- amorphous multicomponent oxide with In, Ga and Zn cations in a mole ratio of 2:2:1, O atom (bonded to 2 In and 1 Zn; 3.12 Å from the defect) at interstitial H (charge -1; as a hydroxyl; nearest metals In at 2.5 Å, In at 2.7 Å, Ga at 2.8 Å, In at 2.8 Å and In at 2.9 Å): r2SCAN (remark: not checked against measurements; a learned potential made the glass; metals trap two of the electrons, and in HSE06 such forms are almost never as stable as charge +1; without the cell's charged background, about 0.2 eV higher per unit of positive charge; with the core hole its sign may differ) initial-state oxygen 1s core-electron binding energy minus its mean value in the film without defects 0.01 eV, O 1s BE shift (initial state only, same atom, defective minus pristine) -0.06 eV
- amorphous multicomponent oxide with In, Ga and Zn cations in a mole ratio of 3:1:2, O atom (bonded to 2 In and 2 Zn; 2.48 Å from the defect) at an O vacancy holding one H (charge -1; as H on metal; the missing O was bonded to 2 In, 1 Ga and 1 Zn; nearest metals Ga at 1.9 Å, Zn at 1.9 Å, In at 2.1 Å, In at 2.3 Å and In at 3.7 Å): r2SCAN (remark: such values missed their lab check; a learned potential made the glass; metals trap two of the electrons, and in HSE06 such forms are almost never as stable as charge +1) ¹⁷O quadrupole coupling constant (C_Q) -2.51 MHz, asymmetry parameter η of the electric field gradient tensor 0.52
- antipolar Pbca HfO2 co-doped with 3.12% Y on the cation sublattice and 1.56% F on the anion sublattice, stress-free, one quasi-random Hf31YO63F cell: HSE06 on r2SCAN+rVV10 geometries (remark: not checked against measurements) energy above the polar orthorhombic phase (Pca2_1) -11.8 meV per formula unit
- N–Cd pair (neutral atoms, isolated), lowest electronic state found, relative to the separate atoms: scalar-relativistic Hartree-Fock (remark: not checked against measurements) interaction energy at a separation of 0.15 Å 11006.2 eV, interaction energy at a separation of 0.2 Å 6436.2 eV, interaction energy at a separation of 0.25 Å 4011.8 eV, interaction energy at a separation of 0.3 Å 2622.7 eV, interaction energy at a separation of 0.35 Å 1798.0 eV, interaction energy at a separation of 0.4 Å 1286.2 eV